First-principles data

## a-GaZnO (Ga:Zn = 2:1), O atom (bonded to 2 Ga and 2 Zn; 3.77 Å from the defect) at interstitial H (charge +1; as a hydroxyl; nearest metals Ga at 2.3 Å, Ga at 2.6 Å, Ga at 2.7 Å, Ga at 3.1 Å and Ga at 3.3 Å)
HSE06 on r2SCAN geometries results
remark: such values missed their lab check; a learned potential made the glass; includes a lasting rearrangement of the glass
¹⁷O NMR quadrupolar coupling parameter C_Q: 3.67 MHz

## amorphous In-Ga-Zn-O (In:Ga:Zn = 10:1:1), O atom (bonded to 4 In; 3.62 Å from the defect) at an O vacancy holding one H (charge +1; as H on metal; the missing O was bonded to 3 In and 1 Ga; nearest metals Ga at 1.9 Å, In at 2.3 Å, In at 2.5 Å, In at 2.8 Å and In at 3.5 Å)
HSE06 on r2SCAN geometries results
remark: such values missed their lab check; a learned potential made the glass
¹⁷O NMR quadrupolar coupling parameter C_Q: 3.44 MHz

## amorphous In-Ga-Zn-O (In:Ga:Zn = 2:1:2), O atom (bonded to 1 In and 3 Zn; 2.78 Å from the defect) at an O vacancy holding one H (charge +1; as H on metal; the missing O was bonded to 1 Ga and 3 Zn; nearest metals Zn at 2.0 Å, Zn at 2.2 Å, Ga at 2.3 Å, Zn at 2.7 Å and Zn at 3.3 Å)
LAK on r2SCAN geometries results
remark: such values missed their lab check; a learned potential made the glass; the sign means little, as η is near 1
¹⁷O NMR quadrupolar coupling parameter C_Q: -2.73 MHz

## amorphous In-Zn oxide (In:Zn = 5:1), O atom (of a hydroxyl; neighbours Zn at 1.97 Å (which has 5 O), In at 2.18 Å (5 O); H at 0.974 Å; 0.97 Å from the defect) at interstitial H (charge -1; as a hydroxyl; nearest metals Zn at 2.5 Å, In at 2.6 Å, In at 2.6 Å, In at 2.7 Å and In at 3.1 Å)
r2SCAN meta-GGA results
remark: such values missed their lab check; a learned potential made the glass; it may ionize in a larger cell; metals trap two of the electrons, and in HSE06 such forms are almost never as stable as charge +1; includes a lasting rearrangement of the glass; the sign means little, as η is near 1
¹⁷O NMR quadrupolar coupling parameter C_Q: 5.85 MHz
EFG asymmetry parameter η: 0.86

## amorphous In-Ga-Zn-O (In:Ga:Zn = 2:3:1), O atom (bonded to 1 In and 2 Ga; 1.95 Å from the defect) at interstitial H (charge +1; as a hydroxyl; nearest metals Ga at 2.5 Å, In at 2.6 Å, Ga at 2.7 Å, In at 2.9 Å and Ga at 2.9 Å)
r2SCAN meta-GGA results
remark: such values missed their lab check; a learned potential made the glass
¹⁷O NMR quadrupolar coupling parameter C_Q: -4.96 MHz
EFG asymmetry parameter η: 0.87

## amorphous Ga₂O₃, O atom (bonded to 3 Ga; 3.66 Å from the defect) at an O vacancy (charge 0; the missing O was bonded to 3 Ga; nearest metals Ga at 2.1 Å, Ga at 2.1 Å, Ga at 2.3 Å, Ga at 3.0 Å and Ga at 3.2 Å)
HSE06 on r2SCAN geometries results
remark: such values missed their lab check; a learned potential made the glass
¹⁷O NMR quadrupolar coupling parameter C_Q: 5.81 MHz

## amorphous In-Ga oxide (In:Ga = 1:1), O atom (bonded to 1 In and 2 Ga; 2.68 Å from the defect) at interstitial H (charge -1; as H on metal; nearest metals Ga at 1.5 Å, Ga at 2.6 Å, Ga at 2.9 Å, In at 2.9 Å and Ga at 3.0 Å)
HSE06 on r2SCAN geometries results
remark: such values missed their lab check; a learned potential made the glass; usually not the lowest form at this charge; includes a lasting rearrangement of the glass
¹⁷O NMR quadrupolar coupling parameter C_Q: 4.33 MHz

## amorphous Ga-Zn oxide (Ga:Zn = 1:1), O atom (bonded to 2 Ga and 1 Zn; 3.79 Å from the defect) at interstitial H (charge -1; as H on metal; nearest metals Zn at 1.6 Å, Zn at 1.7 Å, Ga at 2.8 Å, Ga at 3.3 Å and Zn at 3.4 Å)
LAK on r2SCAN geometries results
remark: such values missed their lab check; a learned potential made the glass; usually not the lowest form at this charge; includes a lasting rearrangement of the glass
¹⁷O NMR quadrupolar coupling parameter C_Q: 6.09 MHz